formula; system; theory; remark; activation energy relative to the separately adsorbed reactants [eV]
RhCl3* + BH2* → RhCl2* + BH2Cl* on Rh(111); -; optB88-vdW//rev-vdW-DF2; the same calculation in rev-vdW-DF2 missed its lab check; 0.50
the reaction Ru(hfac)* + O* → Ru* + CF3C(O)2CHC(CF3)O* on Ru(0001); hfac: hexafluoroacetylacetonate; rev-vdW-DF2; "this method missed its lab check; the saddle is only one stage's, and another may be higher; a lower path, on which other bonds change too, may exist; the barrier may be far too high, as the path may not begin at the reactant's lowest pose; DFT didn't follow the whole path"; 2.36